PBEsol+DMFT at 600 K with a fixed double counting gives Co₉In₂Lu₃ (Cmmm, no. 65) (double counting: fixed, kelvin: 600) a magnetic ions' share of the states at the poorer edge of the gap by DMFT, taken as 0 if there is no gap or a wide band sets it of 0.0 % and a mean lasting moment of the Co atoms by DMFT of 0.7 μB.

r2SCAN+rVV10 gives LiO₂ (R-3m, no. 166) a density of 2.44 g/cm³, an energy above competing phases of 31 meV/atom, a cohesive energy of 3.48 eV/atom and a states at Fermi level of 0.26 per eV per atom.

r2SCAN+D4 predicts that GeI2 (R-3m) has a density of 4.95 g/cm³ and an energy above competing phases of -25 meV/atom.

PBE force theorem gives F₃LiV (R3c, no. 161) (transition: Curie) a Curie-Weiss temperature by the force theorem of 17 K, a magnon bandwidth by the force theorem of 7 meV and a spin-wave stiffness by the force theorem of 5 meV Å².

HSE06 predicts that B₂EuO₆Zr (R-3c, no. 167) has a band gap by HSE06 of 2.78 eV.

r2SCAN+rVV10 predicts that KLa(CO3)2 (R-3) has a formation energy of -2.29 eV per atom.

r2SCAN gives PtSSi (P2₁, no. 4) a net magnetic moment of 0.00 μB per atom.

r2SCAN predicts that CaMn₂N₂ (P-3m1, no. 164) has a largest atomic moment of 3.45 μB and a magnetisation of 0.00 T.